Calculated properties

r²SCAN predicts that MnAu8Al2 (P-1, No. 2) has a 24 component of the elastic stiffness tensor in Voigt notation of 2.2 GPa, a 25 component of the elastic stiffness tensor in Voigt notation of 1.7 GPa, a 26 component of the elastic stiffness tensor in Voigt notation of 13.0 GPa, a 34 component of the elastic stiffness tensor in Voigt notation of -6.6 GPa, a 35 component of the elastic stiffness tensor in Voigt notation of -13.4 GPa and a 36 component of the elastic stiffness tensor in Voigt notation of 3.0 GPa.

r²SCAN predicts that Mg3Au4Zn (P4/mmm) has an imaginary part of the interband dielectric function at 3 eV of 3.3 and an imaginary part of the interband dielectric function at 5 eV of 2.7.

r2SCAN+rVV10 gives C6H16Cl2CuN8O2S2 (P2_1/c, No. 14) a net magnetization of 0.03 μB per atom.

r²SCAN gives RbK2PdF5 (P4/mbm) a dE_g/dP of 17.5 meV/GPa, a calculated volumetric deformation potential of the energy gap of -0.54 eV, a calculated hydrostatic deformation potential of the lowest direct gap (dE/d ln V) of -0.58 eV and a K of 30.9 GPa.